Calculated properties

the reaction SiHF* → SiF* + H* on Si-terminated NbSi2(10-12)
functional: rev-vdW-DF2
stretched Si-H bond length in the TS geometry (bond breaking): 1.95 Å
ν‡ (magnitude of the imaginary frequency, fixed slab): 321 1/cm
net atomic Bader charges summed over the adsorbate in the transition state: -0.45 e
ΔE_ZPE‡ for the forward reaction: -0.06 eV

dissociation of SiHOCH(CH2N(CH3)2)(CH3)* into SiOCH(CH2N(CH3)2)(CH3)* and H* on Cu(111)
functional: rev-vdW-DF2
remark: a lower path, on which other bonds change too, may exist
stretched Si-H bond length in the TS geometry (bond breaking): 1.82 Å
ν‡ (magnitude of the imaginary frequency, fixed slab): 294 1/cm
net atomic Bader charges summed over the adsorbate in the transition state: 0.12 e
ΔE_ZPE‡ for the forward reaction: -0.06 eV

splitting of adsorbed Si2H6 into adsorbed SiH3SiH2 and one hydrogen adatom on Si-terminated CoSi2(111) with silicon predeposited at an areal density of 16.1 atoms/nm², in-plane cell area 1.12 nm²
functional: rev-vdW-DF2
stretched Si-H bond length in the TS geometry (bond breaking): 1.77 Å
ν‡ (magnitude of the imaginary frequency, fixed slab): 591 1/cm
net atomic Bader charges summed over the adsorbate in the transition state: -0.20 e
ΔE_ZPE‡ for the forward reaction: -0.11 eV

loss of one H atom from adsorbed Si2H6 to the Mo(110) surface, leaving SiH3SiH2* and H*, at a bromine precoverage of 3.6 atoms per nm², in-plane cell area 1.12 nm²
functional: rev-vdW-DF2
remark: a reactant or product has no intact minimum; further bonds break past the saddle
stretched Si-H bond length in the TS geometry (bond breaking): 2.06 Å
ν‡ (magnitude of the imaginary frequency, fixed slab): 501 1/cm
net atomic Bader charges summed over the adsorbate in the transition state: -1.03 e

decomposition of adsorbed SiHCl3 to adsorbed SiCl3 and adsorbed H on silicon-terminated TiSi(210) (indexed with b < c < a)
functional: rev-vdW-DF2
stretched Si-H bond length in the TS geometry (bond breaking): 1.83 Å
ν‡ (magnitude of the imaginary frequency, fixed slab): 117 1/cm
net atomic Bader charges summed over the adsorbate in the transition state: -1.02 e
ΔE_ZPE‡ for the forward reaction: -0.05 eV

surface reaction SiHF_ads → SiF_ads + H_ads on single-crystal W(110)
functional: rev-vdW-DF2
stretched Si-H bond length in the TS geometry (bond breaking): 1.99 Å
ν‡ (magnitude of the imaginary frequency, fixed slab): 477 1/cm
net atomic Bader charges summed over the adsorbate in the transition state: -0.50 e
ΔE_ZPE‡ for the forward reaction: -0.05 eV

the reaction SiH2N(C(CH3)(NCH3))(CH3)* → SiHN(C(CH3)(NCH3))(CH3)* + H* on Ni(111)
functional: rev-vdW-DF2
stretched Si-H bond length in the TS geometry (bond breaking): 2.01 Å
ν‡ (magnitude of the imaginary frequency, fixed slab): 549 1/cm
net atomic Bader charges summed over the adsorbate in the transition state: -0.10 e
ΔE_ZPE‡ for the forward reaction: -0.10 eV

the reaction SiHOC(CF3)(CHC(CF3)(O))* → SiOC(CF3)(CHC(CF3)(O))* + H* on Ir(211)
functional: rev-vdW-DF2
remark: the saddle has no imaginary mode on a rigid slab; the saddle is mainly another motion than the bond's breaking
stretched Si-H bond length in the TS geometry (bond breaking): 1.52 Å
net atomic Bader charges summed over the adsorbate in the transition state: -0.17 e
ΔE_ZPE‡ for the forward reaction: -0.01 eV

dissociation of adsorbed SiH2Br into SiHBr* and H* on Si-terminated TaSi2(10-12)
functional: rev-vdW-DF2
remark: further bonds break past the saddle
stretched Si-H bond length in the TS geometry (bond breaking): 2.04 Å
ν‡ (magnitude of the imaginary frequency, fixed slab): 397 1/cm
net atomic Bader charges summed over the adsorbate in the transition state: -0.76 e

the reaction SiH3Cl* → SiH2Cl* + H* on Ni/Si-terminated NiSi(111) precovered with 2.6 Si per nm², 1.16 nm² cell
functional: rev-vdW-DF2
stretched Si-H bond length in the TS geometry (bond breaking): 1.68 Å
ν‡ (magnitude of the imaginary frequency, fixed slab): 95 1/cm
net atomic Bader charges summed over the adsorbate in the transition state: -0.06 e
ΔE_ZPE‡ for the forward reaction: -0.03 eV

the reaction SiH2Cl* → SiHCl* + H* on Si-terminated Mo3Si(110)
functional: rev-vdW-DF2
stretched Si-H bond length in the TS geometry (bond breaking): 2.25 Å
ν‡ (magnitude of the imaginary frequency, fixed slab): 460 1/cm
net atomic Bader charges summed over the adsorbate in the transition state: -0.43 e
ΔE_ZPE‡ for the forward reaction: -0.07 eV

elementary step SiH2I2* → SiHI2* + H* on the Si-terminated (011) surface of MnP-type RhSi (axes b < a < c)
functional: rev-vdW-DF2
remark: it probably has a faster way to split; the saddle is mainly another motion than the bond's breaking
stretched Si-H bond length in the TS geometry (bond breaking): 1.56 Å
ν‡ (magnitude of the imaginary frequency, fixed slab): 51 1/cm
net atomic Bader charges summed over the adsorbate in the transition state: 0.06 e
ΔE_ZPE‡ for the forward reaction: -0.01 eV